{"compound": "HfSn3Si2Ge2O16", "space_group": "Pmm2, orthorhombic", "method": "HSEsol", "remark": "doubtful: it includes the strain energy of another functional's geometry", "energy of mixing ΔE_mix (reference states: Sn2SiGeO8 and Hf2SiGeO8, both in space group Immm) [meV atom⁻¹]": 5.560}